a-Si<sub>3</sub>N<sub>4</sub> with an areal density of 4.3 per nm² for NH<sub>2</sub> and 4.3 per nm² for NH, SiH3Cl adsorbed, 1.16 nm² supercell | ωB97M-V//r2SCAN+rVV10 (remark: not checked against measurements; one patch of a glass that a learned potential made; the slab has a lower form) | adsorption energy for molecular (undissociated) adsorption, negative if favorable -0.89 eV
TiO<sub>2</sub> in the rutile structure with Zr occupying 1 of the Ti sites in 8 formula units, (110) film at -2% biaxial strain, space group Imm2, the ideal rutile cell's axes a ≤ b, single domain at 0 K and fixed strain | r2SCAN+rVV10 with PBEsol's Born charges and ε∞ (remark: this method missed its lab check; for one orientation of the dopants; the field probably drives it into or near another form; r2SCAN+rVV10 missed a lab check of how strain shifts anatase's soft mode; undoped rutile TiO2 comes out much too soft) | induced out-of-plane polarisation at a field of 1 MV/cm, in the softer sense 23.17 μC/cm2 | energy-storage density W at 1 MV/cm normal to the film in the softer sense 11.25 J/cm³